Simulation summary

clean α-Al2O3(0001) surface, surface Al atom (bonded to 3 O, and to I of the adsorbate; 0.3 Å above the adsorbate-free surface's top heavy atom) beside intact adsorbed SiH2I2, surface coverage 0.73 nm⁻² by HSE06 ΔSCF on r2SCAN+rVV10 geometries (remark: its lab check passed, but had no case like this; its calibration, in a metal, may not carry over; at best metastable, as a reacted form is lower) -> BE(Al 2p3/2) relative to E_vac of the surface prior to adsorption (single-line experimental calibration) 78.81 eV
clean RuAl(110) surface, surface Al atom (bonded to 6 Ru and 3 Al, and to F of the adsorbate; level with the adsorbate-free surface's top heavy atom) beside reacted ClF3 (split into Cl (on Al and Ru), F (on Al and Ru) and 2 × F (on Al)), surface coverage 1.00 nm⁻² by RPBE ΔSCF on r2SCAN+rVV10 geometries (remark: its lab check passed, but had no case like this; its calibration, in a metal, may not carry over; other products may be lower) -> Al 2p3/2 binding energy (referenced to the Fermi level, calibrated to one measured line) 72.35 eV
bare NiAl(110), surface Al atom (bonded to 6 Ni and 2 Al, and to O of the adsorbate; 0.4 Å above the adsorbate-free surface's top heavy atom) beside intact adsorbed SiMe3(OMe), coverage 1.08 per nm² by r2SCAN ΔSCF on r2SCAN+rVV10 geometries (remark: its lab check passed, but had no case like this; its calibration, in a metal, may not carry over) -> Al 2p3/2 binding energy (referenced to the Fermi level, calibrated to one measured line) 72.87 eV
NH2/H-terminated AlN(10-10) (one NH2 on each top-layer Al, one H on each top-layer N), surface Al atom (bonded to 4 N; 2.7 Å below the surface's top heavy atom; one of 6 alike) by PBEsol ΔSCF on r2SCAN+rVV10 geometries (remark: its lab check passed, but had no case like this; its calibration, in a metal, may not carry over) -> Al 2p3/2 core-electron binding energy (CEBE) relative to vacuum after calibration to a single measured line 77.36 eV